Computed values

InGaZnO4 in P2/m, Zn on Ga's site next to Zn on Ga's site, Ga and Zn ordered in rows, charge +1, spin 3/2, about Cs symmetry, nucleus: Zn with 4 O at 1.95 to 2.00 Å, part of the defect, 2.52 Å from the atom with the most spin by r2SCAN on HSE06 geometries (remark: the isotropic part lacks core polarization) => ⁶⁷Zn isotropic hyperfine interaction A_iso -9.39 MHz, ⁶⁷Zn dipolar hyperfine coupling T (A∥ = a_iso + 2T) 1.45 MHz
amorphous SiO2 with 4.1 OH/nm², reaction O-H* + WF6 → O-WF5* + HF, surface cell area 1.45 nm² by optB88-vdW//r2SCAN+rVV10 (remark: r2SCAN+rVV10 missed its lab check on barriers; one patch of a glass that a learned potential made; the slab has a lower form) => activation barrier relative to the adsorbed state 0.76 eV, energy of the transition state with respect to the separated reactants 0.11 eV
adsorbate-free Ru(0001), surface Ru atom (bonded to 9 Ru, and to N of the adsorbate; level with the adsorbate-free surface's top heavy atom; one of 2 alike) beside intact adsorbed N2H4, areal coverage of 0.99 per square nanometer by r2SCAN on r2SCAN+rVV10 geometries => ground-state q_Bader(Ru) 0.09 e, Bader charge of Ru with the core hole (hole charge included) -0.20 e